Calculated properties

According to HSE06+rVV10 on r2SCAN+rVV10 geometries, one Bi atom on a substrate-free 1T-TiS2 single layer with an isolated S vacancy in the upper atomic plane of S (remark: not checked against measurements) has a ΔE‡ for downward passage through the sheet, relative to the landing site on the upper face of 3.15 eV and a penetration barrier from below, relative to the landing site of 2.26 eV.
According to CCSD(T)//ωB97X-D3(BJ), the gas-phase dissociative electron attachment e⁻ + TeCl(OMe) → TeCl + OCH3⁻ (remark: not checked against measurements) has a thermochemical threshold E_th(0 K) of 0.76 eV.
At the HSE06-D3(BJ)//r2SCAN+rVV10 with a ωB97M-V cluster correction level, the etch step (*O)2Si(CH3)2 + HF(g) + HF(g) → (*O)SiF(CH3)2 + *OH + HF(g) (HF breaking the Si-O back bond, with a second HF as the proton's relay) on amorphous SiO2 functionalized with Si-CH3 at 4.1 groups per nm² (fourfold-coordinated Si, initially 1.64/1.65 Å from its O neighbors and 1.84/1.85 Å from its C neighbors, 1.65 Å bond dissociates, 1.45 nm² simulation cell) (remark: r2SCAN+rVV10 missed its lab check on barriers; may include the release of crowding strain; one patch of a glass that a learned potential made; one site of one small amorphous model) shows a barrier height ΔE‡ above the adsorbed pre-reaction complex of 1.04 eV, a barrier height relative to the separated reactants of 0.22 eV, a reverse barrier from the adsorbed products of 1.03 eV and an overall energy barrier (largest increase from any state to a subsequent one, including desorption) of 1.08 eV.
At the ωB97X-D3(BJ) level, the gas-phase insertion TS for RhCl3 + SiH2 → Rh(SiH2Cl)Cl2 (singlet pathway, elementary step 2 of 2) shows an abs(ν_imag) of 51 cm^-1 and a total Hirshfeld charge of the reactant 1 fragment of -0.17 e.
At the r2SCAN with half a core hole level, an O atom (neighbours Zn at 1.91 Å (which has 4 O), In at 2.15 Å (5 O), In at 2.35 Å (6 O), In at 2.43 Å (6 O); 2.79 Å from the defect) at an O vacancy (charge +2; the missing O was bonded to 2 In and 2 Zn; nearest metals Zn at 1.9 Å, In at 2.2 Å, In at 2.3 Å, Zn at 2.6 Å and Ga at 3.2 Å) in amorphous phase of In-Ga-Zn-O with 5:1:6 cation stoichiometry (convolved with a 1 eV broadening function, energies calibrated on the observed peak of ZnO) (remark: not checked against measurements; a learned potential made the glass) shows a σ_peak (O K-edge absorption, 1st of 4 peaks) of 1.13 Mb, a cross section at the 2nd of 4 maxima in the O K-edge NEXAFS of 0.82 Mb, an O K-edge XAS peak height (absolute cross section, 3rd of 4 peaks) of 0.86 Mb and a maximum cross-section of the 4th of 4 peaks in the O K-edge absorption spectrum of 0.43 Mb.
At the r2SCAN molecular dynamics level, the recoil ejection of NH from the surface of Si3N4 (amorphous, rearranged, with NH2 and NH) (NH with 2 N-Si bonds to the surface given 10.53 eV of translational energy straight out along the normal, its N starting 2.12 Å under the highest atom, single run in a 1.16 nm² cell at 0 K) (remark: a learned potential made the glass) shows a maximum substrate atom displacement at the moment of NH escape of 1.44 angstrom.
According to r2SCAN on r2SCAN+rVV10 geometries, one Cl2 molecule in OSG network (SiCOH) of composition Si27C18O45H54 with 1.5 silicon atoms per CH3 group (min.-energy site, 1 cell, d(center–nearest atom) = 1.96 Å in pristine glass, min. contact d(Cl···H) = 2.74 Å) (remark: not checked against measurements; the glass is a bond-switching model; for the intact gas, which may also react with the glass) has a gas insertion energy E_ins (w.r.t. the free gas, negative for binding) of 0.03 eV.
According to PBEsol, perovskite-phase SrTiO3 with Zr occupying 1 of the Ti sites in 4 formula units (coherent (111) film in the P1 phase at 0% in-plane strain, pseudocubic frame with a ≤ b ≤ c) (remark: the same calculation in r2SCAN+rVV10 missed its lab check; for one orientation of the dopants; the cell is polar, so this may be a frozen ferroelectric's response; r2SCAN+rVV10 missed a lab check of how strain shifts anatase's soft mode; omits the quantum motion that keeps real SrTiO3 non-polar) has a soft-mode frequency (E ∥ a) of 92 cm^-1, a soft-mode frequency ω_s in the b direction of 94 cm^-1, a soft-mode frequency (E ∥ c) of 54 cm^-1, a proportion of the ionic dielectric response along a arising from the soft phonon of 0.12, a relative weight of the soft mode in the phonon part of the permittivity (E ∥ b) of 0.17 and a fraction of the c-axis ionic permittivity due to the soft mode of 0.12.
According to r2SCAN with spin–orbit coupling + Boltzmann transport with a constant mean free path, Hf3Cu4Si2 [P-62m] (r2SCAN structure) (remark: the same calculation in r2SCAN missed its lab check; the mean Hall coefficient's sign depends on the scattering that is assumed) has an ordinary low-field Hall coefficient R_H for B ∥ a at 295 K (negative for electrons) of -5.53 ×10⁻¹⁰ m³/C, a low-field ordinary Hall coefficient R_H at 295 K for B ∥ c of 6.92 ×10⁻¹⁰ m³/C and an orientation-averaged normal Hall coefficient at 295 K (low field, negative for n-type conduction) of -1.38 ×10⁻¹⁰ m³/C.
According to HSE06, a germanium–silicon divacancy (V_Ge–V_Si) in zinc-blende GeSi [F-43m] (ordered alloy, ground-state structure in each charge state) (remark: the spin is unsure; it may have changed its form; not checked against measurements) has a (-2/-3) charge transition level above the VBM at -1% strain under uniaxial stress along [110], most favorable defect orientation of 0.834 eV.
At the transition-state theory on ωB97M-V//r2SCAN+rVV10 level, (2,4-dimethylpentadienyl)(ethylcyclopentadienyl)ruthenium adsorbed on Si(100)-(2×1):H with one H per dimer atom (A = 1.18 nm² per cell) (remark: not checked against measurements; crowded by its periodic images) shows an Arrhenius activation energy of molecular desorption at 250 °C of 0.68 eV, a log10(k_des/s⁻¹) for molecular desorption at 150 °C of 9.7, a log10(k_des/s⁻¹) for molecular desorption at 250 °C of 11.2, a log10(k_des/s⁻¹) for molecular desorption at 350 °C of 12.3 and a log10(k_des/s⁻¹) for molecular desorption at 450 °C of 13.0.
According to r²SCAN, Si substituting for Ni at the metastable form of the coincidence interface of Si-terminated NiSi2(111) with N-terminated TiN(111) (substituting on the most compressed Ni site, one antisite atom per 0.88 nm², matched at 7:12 surface cells, rotated by 10.9°, TiN strained by -2.8% and -2.8%) (remark: not checked against measurements; an idealized interface, with no sites tried inside the TiN; the clean interface may be only metastable; the antisite atom relaxes over 1 Å off that site) has a segregation energy from substitutional solution in the NiSi2 bulk (negative when the solute is bound) of -0.44 eV.